Computed values

MgO(100) slab, bare before O was replaced by 2 F at 5.7 per nm², recoil ejection of MgF from the surface, kick along the outward normal to the group MgF as a whole with ligands that it shared with its neighbours, which has 1 Mg-O, 3 Mg-F and 2 F-Mg bonds to the surface and whose Mg lies 0.16 Å below the highest atom, 1.41 nm² cell at 0 K, one trajectory after a recoil of 16.85 eV by r2SCAN molecular dynamics -> magnetic moment within the MgF's atomic spheres (at 50.87 fs) 0.00 μB, magnetic moment within the MgF's atomic spheres (at 61.46 fs) 0.00 μB, magnetic moment within the MgF's atomic spheres (at 73.65 fs) 0.00 μB, magnetic moment within the MgF's atomic spheres (at 89.45 fs) 0.00 μB, magnetic moment within the MgF's atomic spheres (at 108.72 fs) 0.05 μB, magnetic moment within the MgF's atomic spheres (at 131.62 fs) 0.12 μB